Crystal	Case	Theory	Result
gas-phase reaction Ga(C2H5)3 + PH3 → Ga(C2H5)2(PH2) + C2H6	-	ωB97X-D3(BJ)	length of the first reactant's gallium–carbon bond undergoing reaction 1.98 Å; Mayer's bond order for the reacting gallium-carbon bond in the first-listed reactant 1.01; Hirshfeld atomic charge on gallium in reactant 1 0.50 e; H–P interatomic distance for the bond undergoing reaction in the second reactant 1.42 Å; Mayer bond order of the second reactant's reacting hydrogen–phosphorus bond 0.98
the reactant complex of the gas-phase protolysis Ga(C2H5)(OH)2 + H2O → Ga(OH)3 + C2H6	singlet	ωB97X-D3(BJ)	Ga-C bond length (bond that breaks during the reaction) 1.95 Å; Mayer bond order of the Ga–C bond broken in the reaction 1.03; H-O bond length (bond that breaks during the reaction) 0.97 Å; Mayer bond order of the H–O bond broken in the reaction 0.94; d(Ga–O) for the bond formed by the reaction 2.16 Å; Ga–O Mayer BO (bond made in the reaction) 0.36
gas-phase reaction Ga(CH3)2Cl + HCl → Ga(CH3)Cl2 + CH4	-	ωB97X-D3(BJ)	length of the first reactant's gallium–carbon bond undergoing reaction 1.95 Å; Mayer's bond order for the reacting gallium-carbon bond in the first-listed reactant 1.07; Hirshfeld atomic charge on gallium in reactant 1 0.53 e; H–Cl interatomic distance for the bond undergoing reaction in the second reactant 1.28 Å; Mayer bond order of the second reactant's reacting hydrogen–chlorine bond 0.99